DFT results

Crystal; Symmetry; Theory; Result
SnGeSb2; R-3m; r²SCAN+rVV10; "avg. Bader charge (Sn) 0.32 e; avg. Bader charge (Ge) 0.02 e; avg. Bader charge (Sb) -0.17 e"
monoclinic C6H13CdNO9; P21; r²SCAN+rVV10; "minimum hydrogen–oxygen bond distance d_min 0.98 Å; minimum nitrogen–hydrogen bond distance d_min 1.02 Å; minimum hydrogen–carbon bond distance d_min 1.09 Å; minimum carbon–oxygen bond distance d_min 1.25 Å; minimum cadmium–oxygen bond distance d_min 2.27 Å"